Simulation summary

r²SCAN gives CuNiO<sub>2</sub> (copper nickel oxide) (No. 47) (superlattice with 1/1 periodicity) an average distance from Ni to its 4 nearest neighbors of 1.852 Å.
r²SCAN gives Cr<sub>4</sub>CoNiB<sub>4</sub> (chromium cobalt nickel boride) (No. 47) (superlattice with 1/1 periodicity) an average distance from Ni to its 4 nearest neighbors of 1.998 Å.